First-principles data

At the HSE06+D3 level, C5N4 (space group R3c) (at 0.5 GPa) shows a change in volume of -5.394 %.
At the r2SCAN level, tetragonal lead diselenide (PbSe$_2$) (space group I4/mcm) (P = 0.5 GPa) shows a change in volume of -0.963 %.
At the r2SCAN level, otavite (CdCO3) (space group R-3c) (at 3 GPa) shows a change in volume of -2.789 %.
According to r2SCAN, tetragonal CrCuGa$_2$Rh$_4$ (space group P4/mmm) (P = 7.5 GPa) has a change in volume of -3.193 %.
According to rVV10, rhombohedral Sb$_4$Se$_3$ (space group R$\bar{3}$m) (P = 1 GPa) has a change in volume of -2.423 %.
According to r2SCAN, Hf2MoIn (space group P4/mmm) (at 2 GPa) has a change in volume of -1.480 %.
At the r2SCAN level, rhombohedral Al$_4$As$_2$PSb (space group R3m) (P = 3 GPa) shows a change in volume of -3.756 %.
At the HSE06 level, ScInAl2O6 (space group P-3m1) (at 8 GPa) shows a change in volume of -3.455 %.
According to r2SCAN, BeTe (space group P42/mnm) (at 1 GPa) has a change in volume of -1.762 %.
According to r²SCAN+D3(BJ), trigonal Ga$_3$InS$_2$Te$_2$ (space group P3m1) (P = 3 GPa) has a change in volume of -7.656 %.
At the r2SCAN level, rhombohedral AgI$_6$LiPb$_2$ (space group R3) (P = 4 GPa) shows a change in volume of -12.87 %.
According to r2SCAN, Mg5Zn2O7 (space group I4/mmm) (at 10 GPa) has a change in volume of -4.942 %.
At the r2SCAN level, tetragonal Al$_2$As$_2$GaSb (space group I$\bar{4}$m2) (P = 3 GPa) shows a change in volume of -4.026 %.
According to r2SCAN, tetragonal Al$_3$As$_4$In$_2$P (space group I$\bar{4}$m2) (P = 6 GPa) has a change in volume of -6.985 %.
At the r2SCAN level, ScZn3InO6 (space group R3m) (at 4 GPa) shows a change in volume of -2.433 %.
At the r2SCAN level, tetragonal AlAs$_2$Ga$_2$N (space group I$\bar{4}$m2) (P = 5 GPa) shows a change in volume of -4.601 %.
According to r2SCAN, tetragonal AgCrNi$_2$ (space group P4/mmm) (P = 2.5 GPa) has a change in volume of -1.280 %.
According to r2SCAN, tetragonal Cd$_4$S$_5$Sn (space group I4/mmm) (P = 0.5 GPa) has a change in volume of -0.660 %.
According to r2SCAN, tetragonal Ge$_3$RhSr (space group I4mm) (P = 2.5 GPa) has a change in volume of -2.618 %.
According to r2SCAN, tetragonal BaGa$_2$In$_2$ (space group I4/mmm) (P = 2 GPa) has a change in volume of -3.781 %.
According to r2SCAN, tetragonal Ca$_4$PbTe$_5$ (space group I4/mmm) (P = 0.5 GPa) has a change in volume of -1.197 %.
At the r2SCAN level, tetragonal Ru$_2$VZn (space group P4/mmm) (P = 4 GPa) shows a change in volume of -1.614 %.
At the HSE06 level, trigonal Cd$_3$S$_2$Te$_2$Zn (space group P3m1) (P = 3 GPa) shows a change in volume of -5.244 %.
According to r2SCAN, rhombohedral MgSSe$_4$Zn$_4$ (space group R3m) (P = 3 GPa) has a change in volume of -4.217 %.
At the HSE06 level, Cs2SrF4 (space group I4/mmm) (at 4 GPa) shows a change in volume of -9.524 %.
According to r2SCAN, tetragonal AlGaN$_2$ (space group P$\bar{4}$m2) (P = 10 GPa) has a change in volume of -4.378 %.
At the r2SCAN level, tetragonal AgFPbTe (space group P4/nmm) (P = 1.5 GPa) shows a change in volume of -2.532 %.
According to HSE06, tetragonal As$_2$Ga$_4$NSb (space group I$\bar{4}$2m) (P = 1 GPa) has a change in volume of -1.144 %.
At the r2SCAN level, tetragonal B$_2$GeMgN$_4$ (space group I$\bar{4}$2m) (P = 8 GPa) shows a change in volume of -2.974 %.
At the HSE06 level, pirquitasite (AZTS) (space group I$\bar{4}$) (P = 2 GPa) shows a change in volume of -3.180 %.
According to r²SCAN+rVV10, trigonal S$_2$Te$_2$WZr (space group P3m1) (P = 6 GPa) has a change in volume of -10.34 %.
At the r2SCAN level, SnGeSeTe (space group R3m) (at 1 GPa) shows a change in volume of -3.148 %.